Computed values

r2SCAN predicts that Ba8O7(O2) [P4/mbm] has a bulk modulus of 74 GPa.
HSE06 predicts that Ba6ScAl4IrO15 [Pc] has a calculated band gap of 2.96 eV.
HSE06, as a correction to r2SCAN+rVV10 gives the (100) surface plane of BaTiN2 [P2_1/c] an ionisation energy by HSE06 of 2.23 eV and an electron affinity by HSE06 at the most stable face of -0.33 eV.
HSE06 predicts that AsSeCl [P2_1/c] has a calculated least direct gap of 2.04 eV and a calculated band gap with spin-orbit coupling of 2.01 eV.
r2SCAN predicts that the (010) surface of K2SnO3 [Pnma] (remark: on (010), next to K and O) has a barrier to splitting gaseous H2 in r2SCAN of 0.17 eV, a barrier to splitting adsorbed H2 in r2SCAN of 0.29 eV, a transition-state energy for splitting H2 in r2SCAN of 0.17 eV and an energy of H2's fragments side by side in r2SCAN of 0.04 eV.
PBE0 predicts that Ba3Te2O7 [C2/c] has a calculated band gap of 4.28 eV.
r2SCAN+rVV10 predicts that Ba2PI [R-3m] has a net moment of 0.00 μB per atom.
r2SCAN gives Zr3Ir [I-42m] a density of 9.30 g/cm³, an energy above competing phases of 1 meV/atom, a cohesive energy of 6.62 eV/atom and a states at Fermi level of 1.00 per eV per atom.
r2SCAN predicts that the (110) surface of LiMgRhSn [F-43m] (remark: on (110), nearest to Rh) has a barrier to splitting gaseous H2 in r2SCAN of 0.1 eV and a transition-state energy for splitting H2 in r2SCAN of 0.10 eV.
HSE06+D3 predicts that Mo2SbAs3Te4 [P3m1] has a calculated band gap of 0.00 eV.
r2SCAN+rVV10 predicts that Sr4PdO5 [I4/m] (NM calculation) has a calculated band gap of 0.00 eV.
r2SCAN gives TlAgMgCdSe4 [P222_1] a shear modulus of 14 GPa and a Young's modulus of 38 GPa.